Simulation summary

With DFT (r2SCAN), we obtain for Ag$_{4}$Ba$_{2}$GeSn$_{3}$ (#115) an average Bader volume of Ba of 27.7 Å3, an average Bader volume of Ag of 24.1 Å3, an average Bader volume of Sn of 28.0 Å3 and an average Bader volume of Ge of 24.9 Å3.

Calculations on B$_{4}$Mn$_{2}$Ti (#71) with DFT (r2SCAN) yield an imaginary part of the interband dielectric function at 3 eV of 14 and an imaginary part of the interband dielectric function at 5 eV of 9.1.

With DFT (r2SCAN), we obtain for Y3Ir2Si2 (Cmcm) a reflectance at a wavelength of 450 nm of 45 %, a reflectance at a wavelength of 550 nm of 46 %, a reflectance at a wavelength of 633 nm of 50 % and a reflectance at a wavelength of 650 nm of 50 %.

Calculations on CuCrZrS4 (Cm) with r2SCAN shifted to the HSE06 gap yield a refractive index for 589 nm light polarised at an angle of 16° to the a-axis of 3.54, a refractive index (589 nm, 24° from c) of 3.75 and a RI at 589 nm (along b) of 3.77.